(101) surface of α-cristobalite SiO2 with 4.9 Q³ silanols/nm², gain peak (mostly the O-H stretch of weakly hydrogen-bonded OH bonded to Si; the highest in wavenumber of 3 such) in the infrared difference spectrum (after less before, reacting groups only, field normal to the surface, 20 cm-1 line width) of the step O-MoOCl3* + H → O-MoOCl2* + HCl (earlier: MoOCl4 binds at O-H and loses Cl as HCl), 1.6 nm² surface cell by r²SCAN+rVV10 (remark: not checked against measurements; the product may have lower forms) → IR intensity increase ΔI per cell, as one line of the same peak height 14 km/mol
AlN(10-10), with one NH2 on each top Al and one H on each top N, gain peak (mostly the antisymmetric C-H stretch of CH3 bonded to N; the highest in wavenumber of 3 such) in the infrared difference spectrum (after less before, reacting groups only, field normal to the surface, 20 cm-1 line width) of the step N-H* + Hf(NMe2)4 → N-Hf(NMe2)3* + HNMe2, 0.9 nm² cell by r²SCAN+rVV10 (remark: not checked against measurements; noisy force constants; the product may have lower forms) → IR intensity increase ΔI per cell, as one line of the same peak height 2.4 km/mol